{"formula": "Bi7AsSe4", "sg": "P3m1, no. 156", "case": "sheared by +4.5% between the [1-100] and [0001] axes", "xc": "PBE+D3(BJ)", "near-Fermi-level density of states (DOS, window half-width ≈ 0.4 eV) [states/eV per atom]": 0.387, "shear stress τ [GPa]": 0.740}
{"formula": "Ta2HfMoSe8", "sg": "P3m1, no. 156", "xc": "r²SCAN", "near-Fermi-level density of states (DOS, window half-width ≈ 0.4 eV) [states/eV per atom]": 0.396}
{"formula": "Cr5Te8", "sg": "P-3m1, no. 164", "xc": "PBE", "near-Fermi-level density of states (DOS, window half-width ≈ 0.4 eV) [states/eV per atom]": 0.435, "spin polarization near E_F [%]": 66.01, "maximum site-projected spin moment [Bohr magnetons]": 2.893}
{"formula": "Sc2Ba2CuO6", "sg": "I4/mmm, no. 139", "xc": "PBE", "near-Fermi-level density of states (DOS, window half-width ≈ 0.4 eV) [states/eV per atom]": 0.111}
{"formula": "Mo5B6", "sg": "Cmmm", "case": "-1.5% biaxial strain in the (001) plane", "xc": "r²SCAN", "near-Fermi-level density of states (DOS, window half-width ≈ 0.4 eV) [states/eV per atom]": 0.378}
{"formula": "Hf3ReS4Se4", "sg": "P3m1, no. 156", "case": "P = 4 GPa", "xc": "PBE+D3(BJ)", "near-Fermi-level density of states (DOS, window half-width ≈ 0.4 eV) [states/eV per atom]": 0.339, "spin polarization near E_F [%]": 2.51, "maximum site-projected spin moment [Bohr magnetons]": 0.179}
{"formula": "orthorhombic TiNiSi", "sg": "Pnma, no. 62", "case": "(001) in-plane biaxial strain of +1.5%", "xc": "PBEsol", "near-Fermi-level density of states (DOS, window half-width ≈ 0.4 eV) [states/eV per atom]": 0.564, "E_strained − E_unstrained [meV per atom]": 5.655, "direction-averaged in-plane stress σ_ip (positive for tension) [GPa]": 4.841}
{"formula": "HfTi2C3", "sg": "C2/m, no. 12", "case": "uniaxial strain ∥ [100]: -1%", "xc": "PBE", "remark": "doubtful: the k-mesh, or the interpolation on it, may be too coarse", "near-Fermi-level density of states (DOS, window half-width ≈ 0.4 eV) [states/eV per atom]": 0.162}
{"formula": "TiNbAlC", "sg": "P-3m1, no. 164", "case": "P-3m1 configuration, 0% heteroatomic pairs", "xc": "WC", "near-Fermi-level density of states (DOS, window half-width ≈ 0.4 eV) [states/eV per atom]": 0.354}
{"formula": "CoPdNi2Si8", "sg": "Cm, no. 8", "case": "(001) in-plane biaxial strain of +1.6%", "xc": "r²SCAN", "near-Fermi-level density of states (DOS, window half-width ≈ 0.4 eV) [states/eV per atom]": 0.191, "E_strained − E_unstrained [meV per atom]": 4.145, "direction-averaged in-plane stress σ_ip (positive for tension) [GPa]": 3.255}
{"formula": "TaNbCo4", "sg": "R-3m", "case": "spins ferromagnetic", "xc": "LDA", "near-Fermi-level density of states (DOS, window half-width ≈ 0.4 eV) [states/eV per atom]": 1.485, "maximum site-projected spin moment [Bohr magnetons]": 0.005}
{"formula": "HfW2TiO8", "sg": "P2/m, no. 10", "case": "(001) in-plane biaxial strain of -1.2%", "xc": "PBEsol", "near-Fermi-level density of states (DOS, window half-width ≈ 0.4 eV) [states/eV per atom]": 0.503, "E_strained − E_unstrained [meV per atom]": 2.578, "direction-averaged in-plane stress σ_ip (positive for tension) [GPa]": -2.904}
{"formula": "ZrCo6Ge6", "sg": "P6/mmm, no. 191", "case": "(11-20) in-plane biaxial strain of -0.8%", "xc": "r²SCAN", "near-Fermi-level density of states (DOS, window half-width ≈ 0.4 eV) [states/eV per atom]": 0.547}
{"formula": "Sn2Mo2SSe7", "sg": "P3m1", "case": "-1.6% biaxial strain in the (11-20) plane", "xc": "rev-vdW-DF2", "near-Fermi-level density of states (DOS, window half-width ≈ 0.4 eV) [states/eV per atom]": 0.388, "E_strained − E_unstrained [meV per atom]": 3.278, "direction-averaged in-plane stress σ_ip (positive for tension) [GPa]": -1.306}
{"formula": "HfFe3", "sg": "R-3m", "xc": "LDA", "near-Fermi-level density of states (DOS, window half-width ≈ 0.4 eV) [states/eV per atom]": 1.355, "spin polarization near E_F [%]": -56.79, "maximum site-projected spin moment [Bohr magnetons]": 1.993}
{"formula": "HfVS4", "sg": "P-6m2, no. 187", "case": "AFM, alternating (10-10) planes", "xc": "PBE+D3(BJ)", "near-Fermi-level density of states (DOS, window half-width ≈ 0.4 eV) [states/eV per atom]": 0.481, "maximum site-projected spin moment [Bohr magnetons]": 0.288, "energy relative to the solution obtained from ferromagnetic initial spins [meV per V atom]": 43.67}
{"formula": "MnZn3", "sg": "P4/mmm, no. 123", "case": "(100) in-plane biaxial strain of +2.25%", "xc": "WC", "near-Fermi-level density of states (DOS, window half-width ≈ 0.4 eV) [states/eV per atom]": 0.467, "maximum site-projected spin moment [Bohr magnetons]": 2.933, "measured": "unstrained MnZn3 (α): ordered moment 2.5 μB (for Mn, neutron diffraction)"}
{"formula": "Ti2CrMoAl12", "sg": "P4/mmm, no. 123", "case": "uniaxial strain ∥ [100]: +0.75%", "xc": "r²SCAN", "near-Fermi-level density of states (DOS, window half-width ≈ 0.4 eV) [states/eV per atom]": 0.313, "spin polarization near E_F [%]": -12.62, "maximum site-projected spin moment [Bohr magnetons]": 2.697}
{"formula": "TiMoN2", "sg": "P-6, no. 174", "case": "[11-20] axis strained by +2%, remaining dimensions unchanged", "xc": "MS2", "remark": "doubtful", "near-Fermi-level density of states (DOS, window half-width ≈ 0.4 eV) [states/eV per atom]": 0.214}
{"formula": "MoCr3O8", "sg": "P2/m, no. 10", "case": "uniaxial strain ∥ [001]: -0.8%", "xc": "LAK", "near-Fermi-level density of states (DOS, window half-width ≈ 0.4 eV) [states/eV per atom]": 0.270, "spin polarization near E_F [%]": 79.28, "maximum site-projected spin moment [Bohr magnetons]": 2.560}
{"formula": "TaSiC2", "sg": "P6_3mc, no. 186", "xc": "r²SCAN", "near-Fermi-level density of states (DOS, window half-width ≈ 0.4 eV) [states/eV per atom]": 0.328}
{"formula": "Fe3CoNi8", "sg": "Pmmm", "case": "-2.4% biaxial strain in the (001) plane", "xc": "PBEsol", "near-Fermi-level density of states (DOS, window half-width ≈ 0.4 eV) [states/eV per atom]": 0.836, "spin polarization near E_F [%]": -54.16, "maximum site-projected spin moment [Bohr magnetons]": 2.807, "E_strained − E_unstrained [meV per atom]": 12.47, "direction-averaged in-plane stress σ_ip (positive for tension) [GPa]": -8.158}
{"formula": "WMoSi2C4", "sg": "P3m1, no. 156", "case": "P3m1 configuration, 30% heteroatomic pairs", "xc": "WC", "near-Fermi-level density of states (DOS, window half-width ≈ 0.4 eV) [states/eV per atom]": 0.391}
{"formula": "AgCuAs2S2", "sg": "Pmn2_1, no. 31", "case": "under biaxial strain of -3% in the (010) plane, other dimensions fixed", "xc": "TPSS", "near-Fermi-level density of states (DOS, window half-width ≈ 0.4 eV) [states/eV per atom]": 0.076}
{"formula": "Ni2ZnHgSb4", "sg": "P-3m1, no. 164", "xc": "PBE", "near-Fermi-level density of states (DOS, window half-width ≈ 0.4 eV) [states/eV per atom]": 0.397}
{"formula": "Ni7Si4", "sg": "P-6m2, no. 187", "xc": "SCAN", "near-Fermi-level density of states (DOS, window half-width ≈ 0.4 eV) [states/eV per atom]": 0.459}
{"formula": "SnW2MoS8", "sg": "P3m1, no. 156", "case": "uniaxial strain ∥ [11-20]: -1%", "xc": "rev-vdW-DF2", "near-Fermi-level density of states (DOS, window half-width ≈ 0.4 eV) [states/eV per atom]": 0.077}
{"formula": "V2WTiO8", "sg": "Pm, no. 6", "xc": "LDA+U", "near-Fermi-level density of states (DOS, window half-width ≈ 0.4 eV) [states/eV per atom]": 0.173, "spin polarization near E_F [%]": 53.76, "maximum site-projected spin moment [Bohr magnetons]": 1.713}
{"formula": "Sr2Ag5Zn5", "sg": "P6mm", "case": "+0.5% biaxial strain in the (0001) plane", "xc": "PBE", "remark": "doubtful", "near-Fermi-level density of states (DOS, window half-width ≈ 0.4 eV) [states/eV per atom]": 0.481, "E_strained − E_unstrained [meV per atom]": 0.237}
{"formula": "TaHfC2", "sg": "P-6, no. 174", "case": "in the TaNbC2 lattice", "xc": "r²SCAN", "near-Fermi-level density of states (DOS, window half-width ≈ 0.4 eV) [states/eV per atom]": 0.481}
{"formula": "NaLiV4O8", "sg": "F-43m, no. 216", "case": "in the NaLiTi4O8 lattice", "xc": "AM05", "near-Fermi-level density of states (DOS, window half-width ≈ 0.4 eV) [states/eV per atom]": 0.759, "spin polarization near E_F [%]": 89.86, "maximum site-projected spin moment [Bohr magnetons]": 1.436}
{"formula": "Pt4S3Se5", "sg": "P3m1", "case": "-2.4% biaxial strain in the (0001) plane", "xc": "r²SCAN+rVV10", "near-Fermi-level density of states (DOS, window half-width ≈ 0.4 eV) [states/eV per atom]": 0.164}